{"formula": "H/Si0.5Ge0.5(100)-(2×1) (1 H per dimer atom) + HF (0.8 nm⁻²)", "case": "recoil ejection of SiHF from the surface, one run with SiHF recoiling as a unit at an initial 7.019 eV along the outward normal, bound to the surface by 2 Si–Si bonds, its Si starting 1.47 Å below the uppermost atom, 1.22 nm² supercell at 0 K", "xc": "r²SCAN molecular dynamics", "height gain of the SiHF after 10.3 fs [Å]": 0.530, "height gain of the SiHF after 20.8 fs [Å]": 1.02, "height gain of the SiHF after 34.3 fs [Å]": 1.53, "height gain of the SiHF after 52.3 fs [Å]": 2.02, "height gain of the SiHF after 79.3 fs [Å]": 2.51, "height gain of the SiHF after 115.3 fs [Å]": 3.02}